Simulation summary

ordered Mg0.2Cd0.8Se (I-4) by r2SCAN+rVV10 => volume 28 Å³ per atom
Co2Mn3O9 (P-1) by r2SCAN+U => volume 9 Å³ per atom
K2CuV2O6(O2) (P21) by r2SCAN+U => volume 16 Å³ per atom
Co8Se3S13 (P1) by r2SCAN => volume 15 Å³ per atom
Mn2WSi (Fm-3m) by r2SCAN+rVV10 => volume 12 Å³ per atom
CuInGeS4 (I-4) by r2SCAN+rVV10 => volume 21 Å³ per atom
Cs2CuPdCl5 (P4/mmm) by r2SCAN => volume 27 Å³ per atom
Cs10Mg7Zn3As10 (C222) by r2SCAN => volume 30 Å³ per atom